Calculated properties

BEEF-vdW predicts that Ag$_8$In$_3$ in C2/m, no. 12 has a calculated band gap E$_g$ of 0.00 eV.